formula & case & functional & remark & common logarithm of the reaction rate in s⁻¹ per open site under 1 Torr of reactant gas at 100 °C & common logarithm of the reaction rate in s⁻¹ per open site under 1 Torr of reactant gas at 200 °C & common logarithm of the reaction rate in s⁻¹ per open site under 1 Torr of reactant gas at 300 °C & common logarithm of the reaction rate in s⁻¹ per open site under 1 Torr of reactant gas at 400 °C & common logarithm of the rate coefficient in s⁻¹ for reaction from the adsorbed state at T = 100 °C & common logarithm of the rate coefficient in s⁻¹ for reaction from the adsorbed state at T = 200 °C \\
\hline
SiO2(101) (α-cristobalite, 4.9 single silanols/nm²) & reaction O-BF2* + H2O → O-BF(OH)* + HF (co-reactant's ligand exchange; following O-H* + BF3 → O-BF2* + HF; the grafted B is bonded to one O of the surface), in-plane supercell area of 1.63 nm² & transition-state theory on r2SCAN+rVV10 & this method missed its lab check on barriers; the products lie above the transition state & 3.1 & 2.5 & 2.1 & 1.9 & 3.5 & 5.4 \\